Simulation summary

Compound	Space group	Functional	Highest phonon frequency ω_max [cm^-1]	ωLO,max at Γ [cm^-1]	Average phonon frequency [cm^-1]	TD derived from the average phonon frequency [K]	Largest gap in the vibrational density of states (VDOS) [cm^-1]	ZPVE [meV atom⁻¹]
NaMgBO3	C2/c	r²SCAN	1415	1411	478	916	233	88.8
Sr3P6O6N8	P-3	r²SCAN	1273	1273	534	1025	35	99.3